Calculated properties

* Ba2Mg2As2O [I4/mmm]: SCAN0 calculated band gap 1.79 eV
* CdHgZn2S4 [P1]: HSE06 calculated band gap 2.00 eV
* ordered TaPtAl0.5In0.5 [P-4m2]: HISS calculated band gap 1.71 eV
* Ti3IrCo2 intermetallic [P-3m1]: PBEsol+DMFT calculated band gap 0.00 eV